Compound & Space group & System & Method & Remark & Result \\
\hline
Ca$_2$Zn$_5$Al$_2$ & #123 & - & optPBE-vdW & doubtful & density of states within about 0.2 eV of the Fermi level 0.474 states/eV per atom \\
MgPt$_2$Al & #123 & +0.5% strain applied along the [001] axis & LAK & - & density of states within about 0.2 eV of the Fermi level 0.257 states/eV per atom; mean Fermi velocity 8.073 10⁵ m/s \\
Te$_3$Se$_4$ & #12 & at 1.5 GPa & PBEsol+D3 & - & density of states within about 0.2 eV of the Fermi level 0.152 states/eV per atom \\
Au$_5$Sn & #155 & -3% (0001) biaxial strain & r²SCAN & doubtful: the k-mesh, or the interpolation on it, may be too coarse & density of states within about 0.2 eV of the Fermi level 0.284 states/eV per atom; energy relative to the unstrained cell 20.14 meV/atom \\
B2 TiRu & - & - & PBEsol & - & density of states within about 0.2 eV of the Fermi level 0.263 states/eV per atom; mean Fermi velocity 6.892 10⁵ m/s \\
PtAu$_5$ & #189 & -3% strain applied along the [1$\bar{1}$00] axis & HSE06 & - & density of states within about 0.2 eV of the Fermi level 0.249 states/eV per atom \\
ZnGeSb & #164 & - & HSE06 & - & density of states within about 0.2 eV of the Fermi level 0.138 states/eV per atom \\
Eu$_4$Sb$_2$O & #139 & +2.4% biaxial strain in (001), no Poisson relaxation & r²SCAN & doubtful: the average over energy may be far from the value at the Fermi level itself, and can even change the other way & density of states within about 0.2 eV of the Fermi level 0.376 states/eV per atom \\